Sr₂CuS₃O₁₂ (P2₁/c) | a learned potential, on a structure that the potential relaxed and DFT didn't | MLIP-relaxed volume (no DFT relaxation) 12.85 A^3/atom | energy of formation ΔE_f from a machine-learned interatomic potential at the geometry optimized with that potential rather than DFT -2.107 eV per atom | ΔE_MLIP vs. competing phases (MLIP-relaxed, not DFT-relaxed) 44 meV atom⁻¹
Zr₂OSe₃ (P2₁/m) | r²SCAN+rVV10 | density ρ 5.52 g/cc | energy relative to the most stable decomposition products 24 meV atom⁻¹ | cohesive energy 5.92 eV per atom